Calculated properties

* Al3PtNb2 [Cmmm]: HISS calculated bandgap energy 0.00 eV
* chalcopyrite BeSiAs2 [I-42d]: DFT-PBEsol calculated bandgap energy 0.90 eV
* GaAl2Zn3Y3La3 [Imm2]: AM05 calculated bandgap energy 0.00 eV
* LaNiZn4 [P-6m2]: HSE12s calculated bandgap energy 0.00 eV
* ZnSn2PbS4 [Cm], under biaxial strain of -1.5% in the (100) plane: DFT-HSE06 calculated bandgap energy 1.44 eV
* Zn4MgSeTe4 [Imm2], ε_[001] = -2.4%, uniaxial: DFT-PBEsol calculated bandgap energy 1.29 eV
* chalcopyrite silver indium sulfide [I-42d], ε_biax = -4.5% in the (001) plane, all other strains zero: AM05 calculated bandgap energy 0.53 eV; vs observed: unstrained AgInS2 (tetragonal chalcopyrite, I-42d): band gap = 1.87 eV
* Sn3CdZnO8 [Cm], ε_[010] = +0.5%, uniaxial: PBEsol+D3(BJ) calculated bandgap energy 1.15 eV
* HfH2Se2 [C2/m]: r2SCAN+D3(BJ) calculated bandgap energy 0.92 eV
* NaIrSe2 [R-3m]: DFT-r2SCAN calculated bandgap energy 1.06 eV
* ZnW2Ti3 [Cmmm]: DFT-r2SCAN calculated bandgap energy 0.00 eV
* Ta2NaKO6 [Fm-3m], ε_biax = -4.5% in the (001) plane, all other strains zero: B1WC calculated bandgap energy 3.67 eV
* ZnCd3Se3Te [Cm], at p = 3 GPa: r2SCAN0 calculated bandgap energy 2.39 eV
* Ga3ZnTi2 [R-3m], in the Zr2ZnGa3 lattice: WC calculated bandgap energy 0.00 eV
* Mn4ZrTa [F-43m], in the HfZrMn4 lattice: r2SCAN-L calculated bandgap energy 0.00 eV
* InBi (indium bismuthide) [P4_2/mnm]: DFT-HSE06 calculated bandgap energy 0.00 eV
* Lu4Au3Li [P4/mmm]: HSE12s calculated bandgap energy 0.00 eV
* BiAgSrBa [F-43m], at p = 2 GPa: DFT-r2SCAN calculated bandgap energy 0.19 eV
* Ti2HgZnO6 [R3]: DFT (LDA) calculated bandgap energy 2.44 eV
* MgTl2ZnF6 [Fm-3m]: HISS+SOC calculated bandgap energy 5.36 eV
* MgSe [R3m], +1.6% uniaxial strain along [1-100], other dimensions held: mBJ calculated bandgap energy 3.95 eV; vs observed: unstrained MgSe (zincblende, F-43m): band gap = 4.0 eV
* AlCuPt2 [P4/mmm]: HSEsol calculated bandgap energy 0.00 eV
* ZrAuIn [F-43m], -2.25% biaxial strain in the (111) plane: DFT (LDA) calculated bandgap energy 0.41 eV
* cubic antiperovskite Ca3NBi: DFT-HSE06 calculated bandgap energy 1.06 eV
* Cu2SiSe3 [Imm2], at p = 0.5 GPa: DFT-HSE06 (remark: doubtful) calculated bandgap energy 0.63 eV
* SrNaSCl [R3m]: MS2 calculated bandgap energy 3.83 eV
* ordered Ge0.7Si0.3 [R3m], under biaxial strain of +0.8% in the (11-20) plane: HSEsol calculated bandgap energy 0.86 eV
* ordered MgS0.2Se0.8 [Immm]: DFT-HSE06 calculated bandgap energy 2.70 eV
* SICl [P1]: GW (G0W0 from HSE06) calculated bandgap energy 3.35 eV
* ZnHg2Mg2Se5 [R3m]: r2SCAN+D4 calculated bandgap energy 0.72 eV
* GaNbTiC [P-3m1]: DFT-PBEsol calculated bandgap energy 0.00 eV
* YPdCu4 [R3m], on the lattice of YPdAu4: DFT-PBEsol calculated bandgap energy 0.00 eV